Task: estimate the LAK on r²SCAN geometries result for crystalline InGaZnO4 (R3m) at a substitutional Hf doping level of 3.1×10²¹/cm³ (Zn-site fraction 25%) (crystalline, Ga and Zn in distinct layers, ordered neutral dopants, lattice constants fixed at pristine r2SCAN values, SOC neglected) (remark: not checked against measurements).
Answer: v_doped/v_undoped (band velocity at the Fermi surface, supercell folding corrected) 0.97, unfolded spectral weight at the Fermi wave vector kF 92 %, site-projected band weight on Hf (Fermi surface) 2.7 % and fraction of the band on the replaced host atom prior to doping, at the Fermi surface 2.0 %

Task: estimate the HSE06 on r²SCAN geometries result for monoclinic β-Ga2O3 (C2/m) with 8.33% of the Ga atoms replaced by In (3.2×10²¹ cm⁻³) (dopants: neutral and periodic, site neighbors: 6 O, lattice: undoped r2SCAN, SOC: off) (remark: not checked against measurements).
Answer: conduction band velocity renormalization v/v_undoped at the nominal Fermi level for one electron per dopant (corrected for Brillouin-zone folding) 1, unfolded conduction-band spectral weight at the Fermi level expected for one electron per dopant 98 %, In character of the conduction band at the Fermi level corresponding to one electron per dopant 6.2 % and conduction-band character from the original atom on the dopant site before substitution, at the one-electron-per-dopant Fermi level 4.1 %

Task: estimate the r2SCAN result for InAs (space group F-43m) doped with Al to 1.1×10²¹ cm⁻³ (6.25% substitution of In) (ordered doping with neutral centers, lattice parameters constrained to undoped r2SCAN+rVV10 values, excluding spin-orbit coupling) (remark: not checked against measurements).
Answer: conduction band velocity renormalization v/v_undoped at the nominal Fermi level for one electron per dopant (corrected for Brillouin-zone folding) 0.99, unfolded conduction-band spectral weight at the Fermi level expected for one electron per dopant 98 %, Al character of the conduction band at the Fermi level corresponding to one electron per dopant 1.5 % and conduction-band character from the original atom on the dopant site before substitution, at the one-electron-per-dopant Fermi level 3.4 %

Task: estimate the TASK on r²SCAN geometries result for aluminum-doped Si3Ge (P-4m2) containing 2.5×10²⁰ cm⁻³ of substitutional Al_Si (0.694% of that sublattice) (ordered alloy, periodic array of neutral dopants, site beside 2 Si and 2 Ge, at the undoped r2SCAN lattice, site symmetry mm2, no spin-orbit coupling) (remark: not checked against measurements; another form is close in energy, and other methods may prefer it).
Answer: v_doped/v_undoped (band velocity at the Fermi surface, supercell folding corrected) 0.98, unfolded spectral weight at the Fermi wave vector kF 94 %, site-projected band weight on Al (Fermi surface) 1.2 % and fraction of the band on the replaced host atom prior to doping, at the Fermi surface 0.5 %

Task: estimate the HSE06 on r²SCAN geometries result for the Ia-3 phase of In2O3 in which zirconium substitutes for 6.25% of the indium atoms (1.9×10²¹ dopants per cm³) (uncharged dopants in a regular array, each next to 6 oxygen atoms, r2SCAN lattice as before doping, point symmetry 2 at the dopant, SOC ignored) (remark: not checked against measurements; another form is close in energy, and other methods may prefer it).
Answer: v_doped/v_undoped (band velocity at the Fermi surface, supercell folding corrected) 0.99, unfolded spectral weight at the Fermi wave vector kF 94 %, site-projected band weight on Zr (Fermi surface) 2.0 % and fraction of the band on the replaced host atom prior to doping, at the Fermi surface 3.2 %

Q: What does HSE06 on r²SCAN geometries give for SiGe (space group F-43m) doped with 7.3×10²⁰ cm⁻³ Ga occupying 3.12% of the Ge sublattice (ordered alloy, periodically repeated neutral dopants, lattice constants fixed at the undoped r2SCAN values, no SOC) (remark: not checked against measurements)?
A: The v_doped/v_undoped (band velocity at the Fermi surface, supercell folding corrected) is 1.01, the unfolded spectral weight at the Fermi wave vector kF is 94 %, the site-projected band weight on Ga (Fermi surface) is 4.2 % and the fraction of the band on the replaced host atom prior to doping, at the Fermi surface is 1.9 %.

Q: What does LAK on r²SCAN geometries give for crystalline InGaZnO4 (R3m) at a substitutional W doping level of 3.1×10²¹/cm³ (Zn-site fraction 25%) (crystalline, separate Ga and Zn layers, periodic dopants (q = 0, site sym. m), undoped r2SCAN cell, w/o SOC) (remark: not checked against measurements; another form is close in energy, and other methods may prefer it; its carriers are neither clearly free nor bound)?
A: The conduction band velocity renormalization v/v_undoped at the nominal Fermi level for one electron per dopant (corrected for Brillouin-zone folding) is 0.82, the unfolded conduction-band spectral weight at the Fermi level expected for one electron per dopant is 78 %, the W character of the conduction band at the Fermi level corresponding to one electron per dopant is 13 % and the conduction-band character from the original atom on the dopant site before substitution, at the one-electron-per-dopant Fermi level is 2.0 %.

Task: estimate the TASK on r²SCAN geometries result for diamond-structure Ge (Fd-3m) in which Sb replaces 0.463% of the atoms (N_Sb = 2.0×10²⁰ cm⁻³) (periodic arrangement of neutral dopant atoms, undoped bulk r2SCAN cell dimensions, without spin-orbit coupling, E_CBM evaluated at L) (remark: not checked against measurements).
Answer: v_doped/v_undoped (band velocity at the Fermi surface, supercell folding corrected) 1, unfolded spectral weight at the Fermi wave vector kF 99 %, site-projected band weight on Sb (Fermi surface) 1.1 % and fraction of the band on the replaced host atom prior to doping, at the Fermi surface 0.5 %

Task: estimate the LAK on r²SCAN geometries result for the P63mc phase of ZnO incorporating 1.2×10²¹ In atoms per cm³ in place of 2.78% of its Zn atoms (periodically repeated neutral dopants, lattice constants fixed at the undoped r2SCAN values, no SOC) (remark: not checked against measurements).
Answer: v_doped/v_undoped (band velocity at the Fermi surface, supercell folding corrected) 0.98, unfolded spectral weight at the Fermi wave vector kF 92 %, site-projected band weight on In (Fermi surface) 8.7 % and fraction of the band on the replaced host atom prior to doping, at the Fermi surface 1.2 %

Q: What does TASK on r²SCAN geometries give for the P42/mnm phase of SnO2 in which hydrogen substitutes for 1.56% of the oxygen atoms (8.6×10²⁰ dopants per cm³) (periodically repeated neutral dopants, lattice constants fixed at the undoped r2SCAN values, no SOC) (remark: not checked against measurements)?
A: The v_doped/v_undoped (band velocity at the Fermi surface, supercell folding corrected) is 0.83, the unfolded spectral weight at the Fermi wave vector kF is 85 %, the site-projected band weight on H (Fermi surface) is 0.6 % and the fraction of the band on the replaced host atom prior to doping, at the Fermi surface is 0.7 %.

Q: What does LAK on r²SCAN geometries give for silicon (space group Fd-3m) with a substitutional bismuth concentration of 1.5×10²¹ atoms/cm³ (3.12 at.%) (periodically repeated neutral dopants, lattice constants fixed at the undoped r2SCAN values, no SOC) (remark: not checked against measurements)?
A: The v_doped/v_undoped (band velocity at the Fermi surface, supercell folding corrected) is 1.02, the unfolded spectral weight at the Fermi wave vector kF is 87 %, the site-projected band weight on Bi (Fermi surface) is 9.4 % and the fraction of the band on the replaced host atom prior to doping, at the Fermi surface is 3.1 %.

Q: What does LAK on r²SCAN geometries give for InGaZnO4 (R3m) doped with hafnium to 4.9×10²⁰ atoms/cm³ (4% of the gallium sites) (crystalline, Ga and Zn in distinct layers, ordered neutral dopants, lattice constants fixed at pristine r2SCAN values, SOC neglected) (remark: not checked against measurements)?
A: The v_doped/v_undoped (band velocity at the Fermi surface, supercell folding corrected) is 0.99, the unfolded spectral weight at the Fermi wave vector kF is 99 %, the site-projected band weight on Hf (Fermi surface) is 0.4 % and the fraction of the band on the replaced host atom prior to doping, at the Fermi surface is 0.7 %.